According to transition-state theory on optB88-vdW//r²SCAN+rVV10, bis(tert-butylimido)bis(dimethylamido)molybdenum adsorbed on a full inhibitor layer of aniline (bound by aniline → C6H6N* + ½ H2; 2.6 per nm²), less one molecule per cell, on bare Mo(110) surface (A = 1.54 nm² per cell) (remark: not checked against measurements; with estimated vibrations) has an Arrhenius desorption activation energy of the intact molecule at 250 °C of 1.10 eV, a base-10 logarithm of the rate constant for desorption of the intact molecule in s⁻¹ at 150 °C of 6.6, a base-10 logarithm of the rate constant for desorption of the intact molecule in s⁻¹ at 250 °C of 9.1 and a base-10 logarithm of the rate constant for desorption of the intact molecule in s⁻¹ at 350 °C of 10.8.